Within HSE06, potassium replacing aluminum in Al₇GaN₈ (Cm, monoclinic) (atomically ordered alloy, substitution at the 2a Wyckoff site, 4 neighbouring N atoms, average site–N distance 1.90 Å) (remark: a lower state may be missing) is found to have an emission width at 300 K (electron capture at charge -1) of 0.63 eV.

Manganese replacing germanium in alpha-quartz GeO₂ was studied in DD-RSH-CAM (remark: this method missed its lab check on levels), where its emission width at 300 K (electron capture at charge 0) equals 0.96 eV.

Within HSE06, bismuth replacing aluminum in AlInP₂ (P4̄m2, tetragonal) is found to have an emission width at 300 K (electron capture at charge +1) of 0.25 eV.

Gold replacing tellurium in α-TeO₂ (P4₁2₁2, tetragonal) was studied in HSE06, where its emission width at 300 K (hole capture at charge -2) equals 0.63 eV.